Simulation summary

rev-vdW-DF2 gives the surface step Mo((CH3)3CN)(N(CH3)2)2* → Mo(N(CH3)2)2* + (CH3)3CN* on the Si-terminated Mo5Si3(110) surface (remark: this method missed its lab check; no saddle was found on the path) a maximum energy along the proposed reaction path, relative to the adsorbed reactant of 0.39 eV.
optB88-vdW//rev-vdW-DF2 gives the reaction RuOF4* → RuF4* + O* on Ru(0001) precovered with 11.8 Si per nm² (1.02 nm² cell) (remark: the same calculation in rev-vdW-DF2 missed its lab check on clean surfaces' barriers; the surface itself rearranges; an adsorbed state may be short-lived; it may split as it lands; the layer has a lower arrangement that the search missed; no saddle was found on the path; further bonds break past the saddle) a maximum energy along the proposed reaction path, relative to the adsorbed reactant of 0.00 eV.
r2SCAN+rVV10//rev-vdW-DF2 predicts that the reaction Mo((CH3)3CN)Cl2* → Mo((CH3)3CN)Cl* + Cl* on Mo(110) (remark: the same calculation in rev-vdW-DF2 missed its lab check; a bond is so stretched that an adsorbate may be little more than its pieces; no saddle, as the path falls straight to the products; the top lies below the separated reactants or products) has a maximum energy along the proposed reaction path, relative to the adsorbed reactant of -0.03 eV.
optB88-vdW//rev-vdW-DF2 gives the CoSi2(111) surface reaction CoH(PF3)4* → Co(PF3)4* + H* (Si-terminated slab, 16.1 at./nm² of preadsorbed Si) (slab area 1.49 × 10⁻¹⁴ cm² per cell) (remark: the same calculation in rev-vdW-DF2 missed its lab check on clean surfaces' barriers; no saddle, and the path may rise further) a maximum energy along the proposed reaction path, relative to the adsorbed reactant of 0.24 eV and an energy of the highest point on the proposed path relative to the gas-phase reactant of -0.48 eV.
optB88-vdW//rev-vdW-DF2 predicts that the reaction Ru(C6H6)(chd)* → Ru(C6H6)* + chd* on Al-terminated RuAl(100) precovered with 22.3 Ru per nm² (1.61 nm² cell, chd: 1,3-cyclohexadiene) (remark: the same calculation in rev-vdW-DF2 missed its lab check on clean surfaces' barriers; the surface itself rearranges; an adsorbate's ring lies on the surface, and has nearly left its metal; it may split as it lands; the search may have missed a lower arrangement of the layer; no saddle, and the path may rise further) has a maximum energy along the proposed reaction path, relative to the adsorbed reactant of 1.66 eV.
RPBE//rev-vdW-DF2 predicts that the reaction AlH3(N(CH3)3)* → AlH3* + N(CH3)3* on Al/Co-terminated CoAl(110) precovered with 3.3 PF3 per nm² (slab area 0.91 × 10⁻¹⁴ cm² per cell) (remark: no saddle, and the path may rise further) has a maximum energy along the proposed reaction path, relative to the adsorbed reactant of 0.36 eV and an energy of the highest point on the proposed path relative to the gas-phase reactant of -1.63 eV.
optB88-vdW//rev-vdW-DF2 gives the reaction Rh(MeCp)(chd)* → Rh(chd)* + (MeCp)* on Rh(211) (chd: 1,3-cyclohexadiene) (remark: the same calculation in rev-vdW-DF2 missed its lab check; an adsorbate's ring lies on the surface, and has nearly left its metal; no saddle, as the path falls straight to the products) a maximum energy along the proposed reaction path, relative to the adsorbed reactant of 0.12 eV.
r2SCAN+rVV10//rev-vdW-DF2 predicts that the reaction Al(iPr-amd)(CH3)2* → Al(iPr-amd)(CH3)* + CH3* on Al/Cu-terminated θ-CuAl2(101) (iPr-amd: N,N'-diisopropylacetamidinate) (remark: the same calculation in rev-vdW-DF2 missed its lab check; an earlier saddle may be higher; no saddle was found on the path) has a maximum energy along the proposed reaction path, relative to the adsorbed reactant of 0.17 eV and an energy of the highest point on the proposed path relative to the gas-phase reactant of -0.98 eV.
RPBE//rev-vdW-DF2 gives the reaction Al(N(CH3)2)(EtCp)* → Al(N(CH3)2)* + (EtCp)* on Al-terminated NiAl(100) (remark: an adsorbate's ring lies on the surface, and has nearly left its metal; the barrier may be far too high, as the top wasn't joined to the reactant; no saddle, as the path falls straight to the products) a maximum energy along the proposed reaction path, relative to the adsorbed reactant of 0.43 eV.
optB88-vdW//rev-vdW-DF2 gives the dissociation of adsorbed SiH2I2 into adsorbed SiH2I and I on the Si-terminated C54-TiSi2(111) surface precovered with 4.4 CH3CH(CH3)O/nm² (slab area 1.36 × 10⁻¹⁴ cm² per cell) (remark: the same calculation in rev-vdW-DF2 missed its lab check on clean surfaces' barriers; the surface itself rearranges; the layer rearranges into a lower form than its reference; an adsorbed state may be short-lived; the layer has a lower arrangement that the search missed; counts from the reactant's rearranged layer; the top may be too high, as its layer is in a higher form than the reactant's; the search may have missed a lower arrangement of the layer; getting through the layer probably has a higher barrier; no saddle, and the path may rise further) a maximum energy along the proposed reaction path, relative to the adsorbed reactant of 1.18 eV.
rev-vdW-DF2 predicts that Ni(CH2CHCH2)2* → Ni(CH2CHCH2)* + CH2CHCH2* on the (111) face of NiSi, Ni/Si-terminated, with 2.6 N(CH3)2 nm⁻² preadsorbed (slab area 1.16 × 10⁻¹⁴ cm² per cell) (remark: this method missed its lab check on clean surfaces' barriers; the layer rearranges into a higher form than its reference, and a lower one may exist; no saddle was found on the path) has a maximum energy along the proposed reaction path, relative to the adsorbed reactant of 0.36 eV.
r2SCAN+rVV10//rev-vdW-DF2 predicts that the reaction Ti(N(CH3)2)2Cl2* → Ti(CH3NCH2)(N(CH3)2)Cl2* + H* on Al-terminated γ-TiAl(110) precovered with 3.7 N(CH3)2 per nm² (1.37 nm² cell) (remark: the same calculation in rev-vdW-DF2 missed its lab check on clean surfaces' barriers; the energy of spin polarization is rev-vdW-DF2's; the program warned about an electronic state; no saddle was found on the path; the slab's lower magnetic state isn't used) has a maximum energy along the proposed reaction path, relative to the adsorbed reactant of 1.90 eV and an energy of the highest point on the proposed path relative to the gas-phase reactant of 1.26 eV.
optB88-vdW//rev-vdW-DF2 gives the reaction Ir(CH2CHCH2)* → Ir* + CH2CHCH2* on Si-terminated IrSi(011) (axes b < a < c) precovered with 15.3 Si per nm² (1.57 nm² cell) (remark: the same calculation in rev-vdW-DF2 missed its lab check on clean surfaces' barriers; the surface itself rearranges; an adsorbed state may be short-lived; the layer is metastable; no saddle was found on the path) a maximum energy along the proposed reaction path, relative to the adsorbed reactant of 0.49 eV and an E_max(proposed path) − E(separately adsorbed products) of 0.29 eV.
optB88-vdW//rev-vdW-DF2 predicts that the elementary step HI_ad → H_ad + I_ad on the Ir(111) surface in the presence of 2.9 coadsorbed CH2CHCH2 per nm² (slab area 1.03 × 10⁻¹⁴ cm² per cell) (remark: the same calculation in rev-vdW-DF2 missed its lab check on clean surfaces' barriers; an adsorbed state may be short-lived; no saddle, as the path falls straight to the products) has a maximum energy along the proposed reaction path, relative to the adsorbed reactant of 0.09 eV.
r2SCAN+rVV10//rev-vdW-DF2 gives Cl loss from WCl6* to give WCl5* and Cl* on the Si-terminated (112) facet of tetragonal-phase WSi2 already carrying 7.2 H adatoms per nm² (slab area 1.24 × 10⁻¹⁴ cm² per cell) (remark: the same calculation in rev-vdW-DF2 missed its lab check on clean surfaces' barriers; the layer rearranges into a higher form than its reference, and a lower one may exist; a ligand has nearly left the adsorbed molecule; no saddle, and the path may rise further) a maximum energy along the proposed reaction path, relative to the adsorbed reactant of 0.20 eV.
rev-vdW-DF2 gives the surface reaction ZnI(ads) → Zn(ads) + I(ads) on Cu(111) (remark: this method missed its lab check; an adsorbate has partly split; no saddle was found on the path) a maximum energy along the proposed reaction path, relative to the adsorbed reactant of 0.00 eV.